Computed values

When MgIr2 (space group P63/mmc) is calculated with r²SCAN+rVV10, the incompressibility is 223 GPa.
When Pb₂ScSbO₆ (space group C2/c, #15) is calculated with r²SCAN, the incompressibility is 139 GPa.
When HfRh3Ge2 (space group P63/mmc) is calculated with r²SCAN, the incompressibility is 208 GPa.
When Y₄In₄O₁₁ (space group P1, #1) is calculated with r²SCAN, the incompressibility is 139 GPa.
We ran r²SCAN on La₃BiO₆ (space group P2₁/c, #14) and found that its incompressibility is 81 GPa.
We ran r²SCAN on Rb₂W₂O₇ (space group P2₁/c, #14) and found that its incompressibility is 56 GPa.
When Ba₃AlAs₃ (space group Cmce, #64) is calculated with r²SCAN+rVV10, the incompressibility is 42 GPa.
We ran r²SCAN on NaZn₃Ga₂ (space group P6/mmm, #191) and found that its incompressibility is 53 GPa.
When Li₂GeO₃ (space group Cmc2₁, #36) is calculated with r²SCAN, the incompressibility is 76 GPa.
We ran r²SCAN+U on CuNbO₃ (space group C2/m, #12) and found that its incompressibility is 54 GPa.
When ordered Ba₀.₅Sr₀.₅PbO₃ (space group Fm-3m, #225) is calculated with r²SCAN, the incompressibility is 125 GPa.
When ZrGeSi (space group Cmcm, #63) is calculated with r²SCAN, the incompressibility is 124 GPa.